LuInSi2O7 in C2 was studied in DFT (PBEsol), where its electron effective mass equals 0.44 mₑ. CaClI in C2/m (pressure: 2 GPa) was studied in r²SCAN+rVV10, where its computed band gap equals 4.41 eV. Within DFT (PBEsol), CaGeIn4S8 in R3m is found to have a density of states within about 0.4 eV of the Fermi energy of 0.132 states/eV per atom. ScAlWO6 in P-31c was studied in BEEF-vdW, where its harmonic average of the effective mass of holes over crystal directions equals 2.213 mₑ, its arithmetic mean of the Voigt and Reuss shear moduli equals 87.72 GPa, its polycrystalline Young's modulus (Hill) equals 223.8 GPa, its c11 equals 331.2 GPa and its c12 equals 133.3 GPa. ordered Rb0.5Na0.5InBr2 in P2/m was studied in MACE-MPA-0 (machine-learned potential), where its frequency of the lowest Γ-point optical mode (negative values denote imaginary frequencies) equals -26.93 cm-1. Within r2SCAN meta-GGA, LuOsSi3 in I4mm is found to have a formation energy from the elements of -0.55 eV/atom. Within r2SCAN meta-GGA, AgCuBr6 in R-3 is found to have a frequency of the lowest Γ-point optical mode (negative values denote imaginary frequencies) of 25.14 cm-1. In2Ga3N3As2 in R3m was studied in rev-vdW-DF2, where its computed band gap equals 0.00 eV. Within r2SCAN meta-GGA, SrZrO3 (SZO) in Pnma ((001) in-plane biaxial strain of +1%) is found to have an energy relative to the unstrained structure of 2.424 meV per atom and a ⟨σ∥⟩ (tension positive) of 2.768 GPa. Sr2Fe2OSe2F2 in I4/mmm (pressure: 12 GPa) was studied in r2SCAN meta-GGA, where its frequency of the lowest Γ-point optical mode (negative values denote imaginary frequencies) equals 106.9 cm-1. Within DFT (PBEsol), TiNi4Au in F-43m is found to have a density of states within about 0.2 eV of the Fermi energy of 0.648 states/eV per atom, an arithmetic mean of the Voigt and Reuss shear moduli of 101.6 GPa, a polycrystalline Young's modulus (Hill) of 263.4 GPa, a c11 of 333.4 GPa, a c12 of 157.4 GPa and a c44 of 111.7 GPa. Cs3Br2I in P-3m1 (lattice parameters set to Cs3Cl2I values) was studied in HSE06 hybrid DFT, where its average nearest-neighbor distance equals 3.618 Å and its mean Br-site bond distance (CN = 6) equals 3.589 Å. Within DFT-LDA, KCu3SSe in P3m1 is found to have a harmonic average of the effective mass of holes over crystal directions of 0.501 mₑ. wurtzite magnesium telluride (-2% axial strain in the [11-20] direction) was studied in DD-PBE0, where its computed minimum direct band gap equals 3.622 eV. As measured, unstrained MgTe (β, wurtzite, P63mc) has a band gap of 3.49 eV (direct). TaSi2C3 in P3m1 (-1% axial strain in the [0001] direction) was studied in MACE-MPA-0 (machine-learned potential), where its energy relative to the unstrained structure equals 1.113 meV per atom and its σ (uniaxial, tension positive) equals -2.958 GPa. TaIrPtNi in I-4m2 was studied in BEEF-vdW, where its formation energy from the elements equals -0.55 eV/atom. AgCuAl2 in Pmm2 (lattice parameters set to AgCuZn2 values) was studied in r2SCAN meta-GGA, where its density of states within about 0.2 eV of the Fermi energy equals 0.183 states/eV per atom, its average Fermi velocity equals 7.992 10⁵ m/s, its Drude ħω_p (rms average over x, y and z) equals 5.462 eV and its ρ0λ averaged over transport directions equals 17.09 10⁻¹⁶ Ω m². CdMg2Zn2STe4 in Cm was studied in HSE06 hybrid DFT, where its Γ-point frequency of the computational cell's topmost phonon branch equals 332.8 cm-1 and its mixing energy relative to CdZn4STe4 and CdMg4STe4 in the Imm2 structure equals 7.841 meV per atom. Within r2SCAN meta-GGA, HfSc2Mn3Ge3 in Amm2 is found to have a computed band gap of 0.00 eV. ZrSn2S5Se in P3m1 was studied in PET-OMat-S+D3(BJ) (machine-learned potential), where its arithmetic mean of the Voigt and Reuss shear moduli equals 22.76 GPa, its polycrystalline Young's modulus (Hill) equals 57.20 GPa, its c11 equals 123.7 GPa, its c12 equals 34.22 GPa, its c13 equals 13.97 GPa and its c33 equals 40.03 GPa. InAl5As6 in C222 was studied in DFT (PBEsol), where its harmonic average of the effective mass of holes over crystal directions equals 0.255 mₑ, its arithmetic mean of the Voigt and Reuss shear moduli equals 36.87 GPa, its polycrystalline Young's modulus (Hill) equals 93.95 GPa, its Hill-averaged Poisson ratio equals 0.274 and its estimated Vickers hardness (empirical correlation) equals 5.567 GPa. Within PBEsol+DMFT, Ge2TiNbO6 in R3 is found to have a highest long-lived on-site d-electron moment in the paramagnetic (PM) phase of 0.263 μB, a maximum equal-time d-shell moment of 1.426 μB and a quasiparticle mass renormalisation of 1.294. Within DFT (PBEsol), CaIn2O4 (calcium indate) in Fd-3m is found to have a bulk modulus K of 131 GPa. Within evGW0@r²SCAN, KRb4CuO2Se in P4/mmm is found to have a computed minimum direct band gap of 2.564 eV.